First-principles data

## 4H-silicon carbide, fluorine interstitial (F_i), 4H polytype, charge +1
HSE06 results
remark: rough, as an atom is too loosely held to be harmonic
F–C stretching force constant for the nearest C atom: 14.1 eV/Å²
F–Si stretching force constant for the nearest Si atom: 10.9 eV/Å²
bond-stretching force constant between fluorine and its 2nd closest carbon atom: 6.7 eV/Å²
bond-stretching force constant between fluorine and each of its 2nd to 3rd closest silicon atoms: 3.1 eV/Å²